Calculated properties

Calculations on BeCP2 [I-42d] with PET-OMat-S (machine-learned potential) yield an elastic stiffness c44 of 17.02 GPa, a Poisson's ratio (Voigt–Reuss–Hill average) of 0.304, a longitudinal sound velocity vl (polycrystalline) of 5.755 km/s, a polycrystalline transverse sound velocity of 3.052 km/s and a Debye characteristic temperature from elastic data of 378.3 K.
With SevenNet-0 (machine-learned potential), we obtain for Cs2RhCl2Br4 [I4/mmm] an elastic stiffness c44 of 3.11 GPa, a Poisson's ratio (Voigt–Reuss–Hill average) of 0.369, a longitudinal sound velocity vl (polycrystalline) of 1.822 km/s, a polycrystalline transverse sound velocity of 0.830 km/s and a Debye characteristic temperature from elastic data of 84.41 K.
With MACE-MPA-0 (machine-learned potential), we obtain for Hf2MoPb [P4/mmm] an elastic stiffness c44 of 45.56 GPa, a Poisson's ratio (Voigt–Reuss–Hill average) of 0.355, a longitudinal sound velocity vl (polycrystalline) of 3.349 km/s, a polycrystalline transverse sound velocity of 1.586 km/s and a Debye characteristic temperature from elastic data of 193.5 K.
With MACE-MPA-0 (machine-learned potential), we obtain for NiVSb2 [P63/mmc] an elastic stiffness c44 of 61.62 GPa, a Poisson's ratio (Voigt–Reuss–Hill average) of 0.311, a longitudinal sound velocity vl (polycrystalline) of 4.287 km/s, a polycrystalline transverse sound velocity of 2.245 km/s and a Debye characteristic temperature from elastic data of 279.5 K.
Calculations on HfRhIn5 [P4/mmm] with MACE-MPA-0 (machine-learned potential) yield an elastic stiffness c44 of 38.09 GPa, a Poisson's ratio (Voigt–Reuss–Hill average) of 0.320, a longitudinal sound velocity vl (polycrystalline) of 3.665 km/s, a polycrystalline transverse sound velocity of 1.888 km/s and a Debye characteristic temperature from elastic data of 224.3 K.
Calculations on Cr3CoAl4 [P4/mmm] with PET-OMat-S (machine-learned potential) yield an elastic stiffness c44 of 117.7 GPa, a Poisson's ratio (Voigt–Reuss–Hill average) of 0.246, a longitudinal sound velocity vl (polycrystalline) of 6.666 km/s, a polycrystalline transverse sound velocity of 3.868 km/s and a Debye characteristic temperature from elastic data of 539.2 K.
With r2SCAN, we obtain for Y2Zn2Pb [P4/mbm] an elastic stiffness c44 of 50.97 GPa, a Poisson's ratio (Voigt–Reuss–Hill average) of 0.240, a longitudinal sound velocity vl (polycrystalline) of 4.105 km/s, a polycrystalline transverse sound velocity of 2.402 km/s and a Debye characteristic temperature from elastic data of 278.0 K.
Calculations on MgZrNi2Sb2 [R3m] with SevenNet-0 (machine-learned potential) yield an elastic stiffness c44 of 34.36 GPa, a Poisson's ratio (Voigt–Reuss–Hill average) of 0.359, a longitudinal sound velocity vl (polycrystalline) of 4.585 km/s, a polycrystalline transverse sound velocity of 2.149 km/s and a Debye characteristic temperature from elastic data of 269.1 K.
Calculations on SiTe3 [P4/mmm] with r2SCAN yield an elastic stiffness c44 of 5.88 GPa and a Poisson's ratio (Voigt–Reuss–Hill average) of 0.346.
With SevenNet-0 (machine-learned potential), we obtain for Mo10CuAgAl4 [I-42m] an elastic stiffness c44 of 47.28 GPa, a Poisson's ratio (Voigt–Reuss–Hill average) of 0.338, a longitudinal sound velocity vl (polycrystalline) of 5.900 km/s, a polycrystalline transverse sound velocity of 2.916 km/s and a Debye characteristic temperature from elastic data of 391.2 K.
With SevenNet-l3i5 (machine-learned potential), we obtain for BaOsF6 [R-3] an elastic stiffness c44 of 13.25 GPa, a Poisson's ratio (Voigt–Reuss–Hill average) of 0.274, a longitudinal sound velocity vl (polycrystalline) of 2.999 km/s, a polycrystalline transverse sound velocity of 1.673 km/s and a Debye characteristic temperature from elastic data of 224.9 K.
With MACE-MPA-0 (machine-learned potential), we obtain for Ti2VW3 [P4/mmm] an elastic stiffness c44 of 37.68 GPa, a Poisson's ratio (Voigt–Reuss–Hill average) of 0.387, a longitudinal sound velocity vl (polycrystalline) of 4.378 km/s, a polycrystalline transverse sound velocity of 1.880 km/s and a Debye characteristic temperature from elastic data of 253.5 K.
With PBEsol, we obtain for ordered In0.5Ga0.5Se [P42/m] an elastic stiffness c44 of -1.15 GPa and a median optical transition energy of 3.715 eV.
Calculations on Hg3ZnSe2Te2 [R3m] with PBEsol yield an elastic stiffness c44 of 14.03 GPa, a Poisson's ratio (Voigt–Reuss–Hill average) of 0.352, a longitudinal sound velocity vl (polycrystalline) of 3.047 km/s, a polycrystalline transverse sound velocity of 1.456 km/s and a Debye characteristic temperature from elastic data of 156.8 K.
Calculations on RbCrTeO6 [P312] with PET-OMat-S (machine-learned potential) yield an elastic stiffness c44 of 11.41 GPa, a Poisson's ratio (Voigt–Reuss–Hill average) of 0.340, a longitudinal sound velocity vl (polycrystalline) of 4.198 km/s, a polycrystalline transverse sound velocity of 2.069 km/s and a Debye characteristic temperature from elastic data of 271.6 K.
Calculations on CdCr2GeO6 [R3] with PBEsol yield an elastic stiffness c44 of 88.19 GPa, a maximum spin magnetic moment on a single atom of 2.567 μB, a Poisson's ratio (Voigt–Reuss–Hill average) of 0.316, a longitudinal sound velocity vl (polycrystalline) of 7.161 km/s, a polycrystalline transverse sound velocity of 3.718 km/s and a Debye characteristic temperature from elastic data of 569.3 K.